{"compound": "amorphous InGaZnO4", "system": "O atom (bonded to 1 In, 1 Ga and 2 Zn; 2.75 Å from the defect) at an O vacancy (charge +2; the missing O was bonded to 2 In and 2 Zn; nearest metals Zn at 2.0 Å, In at 2.2 Å, In at 2.5 Å, Zn at 2.6 Å and Ga at 3.1 Å)", "method": "HSE06 on r2SCAN geometries", "remark": "such values missed their lab check; a learned potential made the glass; includes a lasting rearrangement of the glass", "quadrupole coupling C_Q of ¹⁷O [MHz]": -2.96}